Calculated properties

Al_6 on clean Si(100)-p(2×2) with buckled dimers, lowest-lying isomer found, unreacted with the support
functional: GGA-PBEsol
remark: the same calculation in r2SCAN+rVV10 missed its lab check; the flat form isn't level
binding energy per atom relative to isolated adatoms (positive = bound): 0.39 eV
detachment energy of one atom to an isolated adatom: -0.07 eV
ΔE per atom relative to bulk metal: 0.06 eV
cohesive energy per atom of the adsorbed cluster, including its bonding to the surface, vs. free atoms (positive = bound): 3.75 eV
binding energy relative to separate adsorbed clusters of 4 and 2 atoms (positive if bound): 0.33 eV
binding energy relative to separate adsorbed clusters of 3 and 3 atoms (positive if bound): -0.41 eV